Crystal; Symmetry; Functional; Calculated bandgap energy [eV]
RuRh5; Cmmm; r2SCAN; 0.00